DFT results

## Cu2SiSe3 (P2_1/c, monoclinic), H_i center
the study of a defect (r2SCAN+rVV10, against HSE06's band edges) results
defect formation energy of interstitial hydrogen in the +1 charge state for EF at the top of the valence band: 0.93 eV
energy of formation of the defect with the Fermi energy at the gap centre, in the growth limit that favours it: 1.34 eV